Y₂PdSn (P2₁/m, No. 11)
functional: r2SCAN meta-GGA
real part ε_1 of the complex permittivity for 633 nm light: -2.3
imaginary part of the relative permittivity at 633 nm: 17

ScMo₂AlC₂ MAX phase
functional: r2SCAN meta-GGA
electric field gradient (EFG) V_zz at scandium nuclei: 0.73 ×10²¹ V/m²
asymmetry parameter of the electric field gradient at Sc: 0.00
modulus of the scandium nuclear quadrupole coupling e²Qq/h: 3.87 MHz
highest ν_NQR(Sc): 0.829 MHz
electric field gradient (EFG) V_zz at molybdenum nuclei: 0.52 ×10²¹ V/m²
asymmetry parameter of the electric field gradient at Mo: 0.00